First-principles data

| compound | theory | remark | distance to the nearest Au atom (at its lowest site) [Å] | height above the clean surface's outermost atom (at its lowest site) [Å] | Bader charge (at its lowest site) [e] | magnitude of its Hirshfeld spin moment (at its lowest site) [μB] |
|---|---|---|---|---|---|---|
| single adsorbed ruthenium atom on (111)-oriented gold strained 3% in biaxial tension | r2SCAN+rVV10 | the adatom is metastable, as it's lower once it enters or rearranges the surface | 2.59 | 1.67 | 0.46 | 2.81 |